Calculations on Ta₂MoVS₈ in Pmm2, orthorhombic with optB86b-vdW (remark: doubtful: it includes the strain energy of another functional's geometry) yield a formation energy of -1.1 eV/atom. Calculations on CaSc4Ni5 in P4/mmm with r2SCAN+rVV10 (remark: doubtful: it includes the strain energy of another functional's geometry) yield a formation energy of -0.4 eV/atom. With PET-OMat-S (machine-learned potential), we obtain for Ti2CoCu in Fm-3m a formation energy of -0.2 eV/atom. With PBEsol+D3, we obtain for Ga4AlN3P2 in C2 (remark: doubtful: it includes the strain energy of another functional's geometry) a formation energy of -0.5 eV/atom. Calculations on Co₇Pd₂Ni in P3m1, trigonal with optPBE-vdW yield a formation energy of 0.1 eV/atom. Calculations on BaAu2InSn in P4/nmm with r2SCAN+SOC (remark: doubtful: it includes the strain energy of another functional's geometry) yield a formation energy of -0.6 eV/atom. With PBEsol, we obtain for Ba2Pt3Zn6 in P-62m a formation energy of -0.4 eV/atom. With HSE06, we obtain for Y₅InAl₄ in P4/mmm, tetragonal (remark: doubtful: it includes the strain energy of another functional's geometry) a formation energy of -0.5 eV/atom.